Computed values

1. ordered NbMo$_{0.5}$W$_{0.5}$Se$_4$ (space group Pmm2, #25): BEEF-vdW N(E) within ~0.4 eV of E$_F$ 0.548 states/eV per atom, ΔE$_{mix}$ vs. Pmma NbMoSe$_4$ and Pmma NbWSe$_4$ -0.094 meV per atom
2. GeMnZr (space group I4/mmm, #139): PET-OMat-S (machine-learned potential) Voigt–Reuss–Hill shear modulus 72.04 GPa, E$_{VRH}$ 181.4 GPa, elastic stiffness c11 177.0 GPa, elastic stiffness c12 118.8 GPa, elastic stiffness c13 80.93 GPa, elastic stiffness c33 213.5 GPa
3. Ba$_2$BiO$_6$Sb (space group C2/m, #12): rVV10 (remark: doubtful: it includes the strain energy of another functional's geometry) formation enthalpy -2.25 eV atom⁻¹
4. scandium oxyorthosilicate (Sc$_2$SiO$_5$) (space group I4$_1$/amd, #141): mBJ calculated bandgap 4.13 eV
5. CrLaOSe$_2$ (space group C2/m, #12), (010) slab, 3.9 Å film: PBEsol+DMFT maximum long-time d-shell magnetic moment in the paramagnetic phase 3.772 Bohr magnetons, maximum short-time (τ = 0) d-shell moment 3.879 Bohr magnetons
6. MnTa$_2$W (space group Fm-3m, #225), (110) slab, 11.1 Å film: PBEsol average nearest-neighbor distance 2.659 angstrom, film thickness measured between the outermost atomic centers 8.795 angstrom, min. internuclear distance 2.630 angstrom
7. CaGa$_3$Pt$_4$Sr$_2$ (space group P-4m2, #115), neutral Pt vacancy (V$_\text{Pt}$) (site 1 of 3), 30-atom cell, from the pure elements: PBEsol defect formation energy 1.76 eV
8. ScCuIn (space group P63/mmc), (11-20) surface, 4.5 Å film: BEEF-vdW work function 4.25 eV
9. PdZn$_5$ (space group Amm2, #38): HSEsol+SOC calculated bandgap 0.00 eV
10. AsSe$_3$Tl (space group P2$_1$, #4), (100) slab, 19.1 Å film: HISS calculated bandgap 1.62 eV
11. Mo4Cr3 (space group I4/mmm), (100) surface, 6.0 Å film: PBEsol N(E) within ~0.2 eV of E$_F$ 1.321 states/eV per atom
12. ordered InP$_{0.375}$As$_{0.625}$ (space group Cm, #8), Pb replacing In (Pb$_\text{In}$) (site 6 of 6), 1 in 16: HSE06 (remark: doubtful: it includes the strain energy of another functional's geometry) substitutional energy 1.57 eV
13. CoGe$_3$Ti$_4$ (space group I4/mcm, #140): HISS calculated bandgap 0.00 eV
14. HfMoN$_3$Zr (space group P-6m2, #187), Ta replacing Zr (Ta$_\text{Zr}$) (site 1 of 2), 1 in 8: PBEsol N(E) within ~0.4 eV of E$_F$ 0.514 states/eV per atom
15. tetradymite-type Sb$_2$SeTe$_2$, Be replacing Sb (Be$_\text{Sb}$), 1 in 14: r2SCAN+D4 (remark: doubtful) substitutional energy 0.36 eV
16. Cd$_2$Hg$_3$Te$_7$Zn$_2$ (space group P1, #1), Au replacing Hg (Au$_\text{Hg}$) (site 3 of 3), 1 in 6: r2SCAN cell parameter a 4.483 angstrom, unit-cell edge length b 10.23 angstrom, cell parameter along the c axis 11.11 angstrom, mean distance between the dopant and its 4 nearest neighbours 2.728 angstrom, volume change per atom -1.318 %